Computed values

| Crystal | Symmetry | Method | Electrons per atom (filled shells, Cr 3d) | Band centre from the Fermi level (filled shells, Cr 3d) [eV] | Electrons per atom (filled shells, Ge 4s) | Band centre from the Fermi level (filled shells, Ge 4s) [eV] | Electrons per atom (filled shells, Ge 4p) | Band centre from the Fermi level (filled shells, Ge 4p) [eV] |
|---|---|---|---|---|---|---|---|---|
| tetragonal CrGeON | P4/mmm | r²SCAN | 4.4 | -2.80 | 1.4 | -6.85 | 1.2 | -6.26 |